First-principles data

compound  system  functional  remark  log10 of the relative uptake rate on W(110) versus TiO2 at 150 °C
bare W(110) vs. a-TiO2 (4.1 OH/nm²)  initial uptake of tetrakis(dimethylamido)hafnium after the inhibitor trimethoxy(propyl)silane (100 Pa; a full layer wherever it stays), precursor at 10 Pa  transition-state theory on r2SCAN+rVV10 (no better than guessing on published processes)  this method missed its lab check on sticking probabilities; first steps on ideal surfaces, not a film's selectivity; one patch of a glass that a learned potential made; this approach missed its lab check on selectivity; uptake on TiO2 is rough  -6.7